{"formula": "bare Cu(111)", "case": "reaction Ru(tmm)(CO)3 → Ru(tmm)(CO)2* + CO* (Ru(tmm)(CO)3 = tricarbonyl(trimethylenemethane)ruthenium) at a full inhibitor layer of trichloro(propyl)silane (bound by Si(nPr)Cl3 → SiC3H7Cl2* + Cl*; 2.0 per nm²), 1.48 nm² cell, gas at 10 Pa", "xc": "transition-state theory on optB88-vdW//r²SCAN+rVV10", "remark": "not checked against measurements; a spectator ligand has slipped on or left its metal; the inhibitors move aside, over an unknown barrier; with estimated vibrations", "Arrhenius Ea of the reaction from the adsorbed state at 250 °C [eV]": 2.09, "log k (base 10, k in s⁻¹) for the surface reaction from the adsorbed state at 250 °C": -7.1, "base-10 logarithm of the reverse rate coefficient in s⁻¹ at 250 °C": 12.9, "log10 of the one-way (forward) rate per site in s⁻¹ at 250 °C, with no reverse reaction": -14.9}
{"formula": "Mo (110), bare", "case": "reaction SiH3(NiPr2) → SiH2(NiPr2)* + H* (SiH3(NiPr2) = (diisopropylamino)silane) at a full inhibitor layer of butanethiol (bound by BuSH → C4H9S* + ½ H2; 5.9 per nm²), less one molecule per cell,, 1.54 nm² cell, gas at 10 Pa", "xc": "transition-state theory on rev-vdW-DF2//r²SCAN+rVV10", "remark": "not checked against measurements; from a constrained structure, not a true saddle; the top may be a constrained point on the way into the layer; with estimated vibrations", "Arrhenius Ea of the reaction from the adsorbed state at 250 °C [eV]": 1.40, "log k (base 10, k in s⁻¹) for the surface reaction from the adsorbed state at 250 °C": -1.4, "log10 of the probability of reaction per gas-surface collision at 250 °C": -16.1}
{"formula": "Ru (0001), bare", "case": "reaction HfCl4 → HfCl4* (between the inhibitors) at a full inhibitor layer of ethanol (bound by EtOH → C2H5O* + ½ H2; 5.7 per nm²), 1.57 nm² cell, gas at 10 Pa", "xc": "transition-state theory on optB88-vdW//r²SCAN+rVV10", "remark": "not checked against measurements; from a constrained structure, not a true saddle; the inhibitors move aside, over an unknown barrier; the top may be a constrained point on the way into the layer; with estimated vibrations", "Arrhenius Ea of the reaction from the adsorbed state at 250 °C [eV]": 0.14, "log k (base 10, k in s⁻¹) for the surface reaction from the adsorbed state at 250 °C": 10.7, "base-10 logarithm of the reverse rate coefficient in s⁻¹ at 250 °C": -2.2, "log10 of the probability of reaction per gas-surface collision at 250 °C": -3.8}
{"formula": "model SiOCH: methylated a-SiO₂, 2.8 Si-CH₃ nm⁻², 1.4 OH nm⁻²", "case": "reaction O-H* + MoCp2H2 → O-MoH2(C5H5)* + CpH (MoCp2H2 = bis(cyclopentadienyl)dihydridomolybdenum), 1.45 nm² cell, gas at 10 Pa", "xc": "transition-state theory on rev-vdW-DF2//r²SCAN+rVV10", "remark": "this method missed its lab check on sticking probabilities; one patch of a glass that a learned potential made; the slab may have a lower form", "Arrhenius Ea of the reaction from the adsorbed state at 250 °C [eV]": 1.66, "log k (base 10, k in s⁻¹) for the surface reaction from the adsorbed state at 250 °C": -4.4, "base-10 logarithm of the reverse rate coefficient in s⁻¹ at 250 °C": 3.1, "log10 of the probability of reaction per gas-surface collision at 250 °C": -15.1}
{"formula": "amorphous Al2O3 with 7.2 OH per nm²", "case": "reaction O-H* + Hf(NMe2)4 → O-Hf(NMe2)3* + HNMe2 (Hf(NMe2)4 = tetrakis(dimethylamido)hafnium) at a full inhibitor layer of (dimethylamino)trimethylsilane (bound by SiMe3(NMe2) + H* → SiC3H9* + C2H7N; 2.7 per nm²), 1.11 nm² cell, gas at 10 Pa", "xc": "transition-state theory on HSE06-D3(BJ)//r²SCAN+rVV10", "remark": "not checked against measurements; one patch of a glass that a learned potential made; the slab has a lower form; with estimated vibrations", "Arrhenius Ea of the reaction from the adsorbed state at 250 °C [eV]": 2.12, "log k (base 10, k in s⁻¹) for the surface reaction from the adsorbed state at 250 °C": -10.5, "base-10 logarithm of the reverse rate coefficient in s⁻¹ at 250 °C": 8.3, "log10 of the probability of reaction per gas-surface collision at 250 °C": -22.5}
{"formula": "Si(100)-(2×1), with one H on each dimer atom, carrying the product of Mo(CO)6 → Mo(CO)5* + CO", "case": "reaction Mo(CO)5* + H2 → Mo(CO)4(H2)* + CO, 1.18 nm² cell, gas at 10 Pa", "xc": "transition-state theory on r²SCAN+rVV10", "remark": "not checked against measurements; a lower path may exist; the ligand could probably leave far faster unaided", "Arrhenius Ea of the reaction from the adsorbed state at 250 °C [eV]": 1.53, "log10 of the forward prefactor in s⁻¹ at 250 °C, with the adsorbed state as the initial state": 12.2, "log k (base 10, k in s⁻¹) for the surface reaction from the adsorbed state at 250 °C": -2.6, "base-10 logarithm of the reverse rate coefficient in s⁻¹ at 250 °C": 8.1, "log10 of the probability of reaction per gas-surface collision at 250 °C": -14.9}
{"formula": "amorphous Si₃N₄ with 4.3×10¹⁴ cm⁻² NH₂ and 4.3×10¹⁴ cm⁻² NH", "case": "reaction N-H* + MoO2Cl2 → N-MoO2Cl* + HCl at a full inhibitor layer of butanoic acid (bound by nPrCOOH + NH2* → C4H7O2* + NH3; 4.3 per nm²), less one molecule per cell,, 1.16 nm² cell, gas at 10 Pa", "xc": "transition-state theory on ωB97M-V//r²SCAN+rVV10", "remark": "not checked against measurements; its edge-sharing tetrahedra may be unusually reactive; one patch of a glass that a learned potential made; the slab has a lower form; with estimated vibrations", "Arrhenius Ea of the reaction from the adsorbed state at 400 °C [eV]": 1.52, "log k (base 10, k in s⁻¹) for the surface reaction from the adsorbed state at 400 °C": 1.9, "base-10 logarithm of the reverse rate coefficient in s⁻¹ at 400 °C": 9.6, "log10 of the probability of reaction per gas-surface collision at 400 °C": -9.3}
{"formula": "aminated monoclinic HfO2(001), with 3.8 bridging NH2 and 3.8 bridging OH per nm²", "case": "reaction N-H* + SiMe3(NMe2) → N-SiMe3* + HNMe2 (SiMe3(NMe2) = (dimethylamino)trimethylsilane), 1.06 nm² cell, gas at 10 Pa", "xc": "transition-state theory on r²SCAN+rVV10", "remark": "this method missed its lab check on sticking probabilities; a lower path may exist; the slab has a lower form", "Arrhenius Ea of the reaction from the adsorbed state at 250 °C [eV]": 1.55, "log10 of the forward prefactor in s⁻¹ at 250 °C, with the adsorbed state as the initial state": 10.9, "log k (base 10, k in s⁻¹) for the surface reaction from the adsorbed state at 250 °C": -4.1, "base-10 logarithm of the reverse rate coefficient in s⁻¹ at 250 °C": -4.2, "log10 of the probability of reaction per gas-surface collision at 250 °C": -15.6}
{"formula": "W (110), bare", "case": "reaction Hf(NMe2)4 → C8H23HfN4* + H* (by C-H scission; Hf(NMe2)4 = tetrakis(dimethylamido)hafnium) at a full inhibitor layer of methoxytrimethylsilane (bound by SiMe3(OMe) → SiC4H11O* + ½ H2; 2.7 per nm²), less one molecule per cell,, 1.48 nm² cell, gas at 10 Pa", "xc": "transition-state theory on optB88-vdW//r²SCAN+rVV10", "remark": "not checked against measurements; its electronic state is in doubt; with estimated vibrations", "Arrhenius Ea of the reaction from the adsorbed state at 250 °C [eV]": 0.67, "log k (base 10, k in s⁻¹) for the surface reaction from the adsorbed state at 250 °C": 2.1}
{"formula": "amorphous MoO₃ slab with a surface OH density of 4.1 per nm², modeling the native oxide on molybdenum", "case": "reaction O-H* + Ru(acac)3 → O-Ru(acac)2* + Hacac (Ru(acac)3 = tris(acetylacetonato)ruthenium), 1.46 nm² cell, gas at 10 Pa", "xc": "transition-state theory on optB88-vdW//r²SCAN+rVV10", "remark": "r2SCAN+rVV10 missed its lab check on sticking probabilities; an electron probably moves on adsorption; an upper limit; from a constrained structure, not a true saddle; one patch of a glass that a learned potential made; the adsorbed molecule is an ion; with estimated vibrations", "Arrhenius Ea of the reaction from the adsorbed state at 250 °C [eV]": 0.92, "log k (base 10, k in s⁻¹) for the surface reaction from the adsorbed state at 250 °C": 1.7}
{"formula": "amorphous Ta₂O₅ surface bearing 4.7 OH groups per nm²", "case": "reaction [C2H5O]* + Ru(tmm)(CO)3 → [C2H5O]Ru(tmm)(CO)2* + CO (Ru(tmm)(CO)3 = tricarbonyl(trimethylenemethane)ruthenium) at a full inhibitor layer of ethanol (bound by EtOH + OH* → C2H5O* + H2O; 4.7 per nm²), 1.27 nm² cell, gas at 10 Pa", "xc": "transition-state theory on rev-vdW-DF2//r²SCAN+rVV10", "remark": "not checked against measurements; from a constrained structure, not a true saddle; one patch of a glass that a learned potential made; the slab has a lower form; the true top may be higher; with estimated vibrations", "Arrhenius Ea of the reaction from the adsorbed state at 250 °C [eV]": 2.17, "log k (base 10, k in s⁻¹) for the surface reaction from the adsorbed state at 250 °C": -8.1, "log10 of the probability of reaction per gas-surface collision at 250 °C": -22.8}
{"formula": "hydroxylated monoclinic ZrO₂(1̄11) with 4.5 bridging OH nm⁻²", "case": "reaction O-H* + SiMe2(NMe2)2 → O-SiMe2(NMe2)* + HNMe2 (SiMe2(NMe2)2 = bis(dimethylamino)dimethylsilane), 1.33 nm² cell, gas at 10 Pa", "xc": "transition-state theory on r²SCAN+rVV10", "remark": "this method missed its lab check on sticking probabilities; includes a rearrangement of the surface", "Arrhenius Ea of the reaction from the adsorbed state at 250 °C [eV]": 1.03, "log10 of the forward prefactor in s⁻¹ at 250 °C, with the adsorbed state as the initial state": 13.6, "log k (base 10, k in s⁻¹) for the surface reaction from the adsorbed state at 250 °C": 3.6}
{"formula": "Pt (111), bare", "case": "reaction HfCl4 → HfCl3* + Cl* at a full inhibitor layer of trimethoxy(propyl)silane (bound by Si(nPr)(OMe)3 → SiC6H15O3* + ½ H2; 1.8 per nm²), 1.67 nm² cell, gas at 10 Pa", "xc": "transition-state theory on rev-vdW-DF2//r²SCAN+rVV10", "remark": "not checked against measurements; from a constrained structure, not a true saddle; the top may be a constrained point on the way into the layer; with estimated vibrations", "Arrhenius Ea of the reaction from the adsorbed state at 250 °C [eV]": 0.66, "log k (base 10, k in s⁻¹) for the surface reaction from the adsorbed state at 250 °C": 7.1, "base-10 logarithm of the reverse rate coefficient in s⁻¹ at 250 °C": 9.9, "log10 of the one-way (forward) rate per site in s⁻¹ at 250 °C, with no reverse reaction": 3.8}
{"formula": "amorphous TiO2 with 4.1 OH per nm²", "case": "reaction O-H* + Hf(NO3)4 → O-Hf(NO3)3* + HNO3, 1.46 nm² cell, gas at 10 Pa", "xc": "transition-state theory on ωB97M-V//r²SCAN+rVV10", "remark": "r2SCAN+rVV10 missed its lab check on sticking probabilities; one patch of a glass that a learned potential made", "Arrhenius Ea of the reaction from the adsorbed state at 250 °C [eV]": 0.82, "log k (base 10, k in s⁻¹) for the surface reaction from the adsorbed state at 250 °C": 5.6, "base-10 logarithm of the reverse rate coefficient in s⁻¹ at 250 °C": 12.2, "log10 of the probability of reaction per gas-surface collision at 250 °C": -0.4}
{"formula": "TiN(111) with a full monolayer of O at the next-layer N lattice sites and 1/3 ML H bonded to O", "case": "reaction O-H* + Mo(NMe2)4 → O-Mo(NMe2)3* + HNMe2 (Mo(NMe2)4 = tetrakis(dimethylamido)molybdenum), 0.93 nm² cell, gas at 10 Pa", "xc": "transition-state theory on optB88-vdW//r²SCAN+rVV10", "remark": "r2SCAN+rVV10 missed its lab check on sticking probabilities; a lower, reacted state exists; from a constrained structure, not a true saddle; with estimated vibrations", "Arrhenius Ea of the reaction from the adsorbed state at 250 °C [eV]": 0.11, "log k (base 10, k in s⁻¹) for the surface reaction from the adsorbed state at 250 °C": 8.8, "log10 of the probability of reaction per gas-surface collision at 250 °C": 0.0}
{"formula": "amorphous WO3 with 4.1 OH per nm² (a model of tungsten's native oxide)", "case": "reaction O-H* + Ru(EtCp)2 → O-Ru(EtCp)* + EtCpH (Ru(EtCp)2 = bis(ethylcyclopentadienyl)ruthenium) at a full inhibitor layer of butylphosphonic acid (bound by BuPO3H2 + OH* → PC4H10O3* + H2O; 1.4 per nm²), less one molecule per cell,, 1.46 nm² cell, gas at 10 Pa", "xc": "transition-state theory on HSE06-D3(BJ)//r²SCAN+rVV10", "remark": "not checked against measurements; from a constrained structure, not a true saddle; one patch of a glass that a learned potential made; with estimated vibrations", "Arrhenius Ea of the reaction from the adsorbed state at 250 °C [eV]": 1.54, "log k (base 10, k in s⁻¹) for the surface reaction from the adsorbed state at 250 °C": -1.7, "base-10 logarithm of the reverse rate coefficient in s⁻¹ at 250 °C": 13.0, "log10 of the probability of reaction per gas-surface collision at 250 °C": -7.3}
{"formula": "Cu2O(100) with 5.6 bridging OH per nm² (a model of copper's native oxide)", "case": "reaction Ru(tmm)(CO)3 → Ru(tmm)(CO)2* + CO (Ru(tmm)(CO)3 = tricarbonyl(trimethylenemethane)ruthenium) at a full inhibitor layer of (dimethylamino)trimethylsilane (bound by SiMe3(NMe2) + H* → SiC3H9* + C2H7N; 2.8 per nm²), less one molecule per cell,, 1.43 nm² cell, gas at 10 Pa", "xc": "transition-state theory on r²SCAN+rVV10", "remark": "not checked against measurements; with estimated vibrations", "Arrhenius Ea of the reaction from the adsorbed state at 250 °C [eV]": 1.68, "log10 of the forward prefactor in s⁻¹ at 250 °C, with the adsorbed state as the initial state": 11.9, "log k (base 10, k in s⁻¹) for the surface reaction from the adsorbed state at 250 °C": -4.3, "base-10 logarithm of the reverse rate coefficient in s⁻¹ at 250 °C": 8.6, "log10 of the probability of reaction per gas-surface collision at 250 °C": -15.5}